Crystal & Space group & Case & Functional & Remark & Result \\
\hline
tetragonal ZrRuAu$_{2}$ & P4/mmm, No. 123 & - & DFT-r2SCAN & doubtful & electronic DOS in a window of about ±0.4 eV centered on the Fermi energy 0.218 states/eV per atom \\
bct Sn & I4/mmm, No. 139 & (001) facet, d$_{slab}$ = 6.7 Å & DFT-PBEsol & doubtful & electronic DOS in a window of about ±0.2 eV centered on the Fermi energy 0.463 states/eV per atom \\
orthorhombic W$_{3}$MoSi$_{8}$ & Cmmm, No. 65 & $\mathrm{V_{W}}^{0}$ defect (site 1 of 2), 24-atom cell, chemical potentials of the pure elements & DFT-r2SCAN & - & energy of formation 3.88 eV \\
monoclinic AgFeO$_{2}$ & C2/c, No. 15 & (001) facet, d$_{slab}$ = 5.0 Å & DFT-r2SCAN & - & vacuum work function 4.49 eV \\
rhombohedral Ta$_{4}$Nb$_{2}$VC$_{7}$ & R3m, No. 160 & - & DFT-HSE06 & - & electronic DOS in a window of about ±0.4 eV centered on the Fermi energy 0.288 states/eV per atom \\
tetragonal Ta$_{4}$CoSi & I422, No. 97 & (100) facet, d$_{slab}$ = 12.2 Å & DFT-HSE06 & - & vacuum work function 3.43 eV \\
MgAgAs-type TiPtGe & - & $\mathrm{Na_{Ge}}$ defect, on 1 of 8 sublattice sites & DFT-r2SCAN & doubtful: the moment doesn't fit the electron count, so bands are partly filled on this k-mesh & total magnetization of the cell 1.667 μB; highest spin moment of any atom 0.482 μB \\
WPt3Cu2 & P4/mmm & (110) surface, 5.9 Å film & DFT-PBEsol & - & electronic DOS in a window of about ±0.2 eV centered on the Fermi energy 0.754 states/eV per atom \\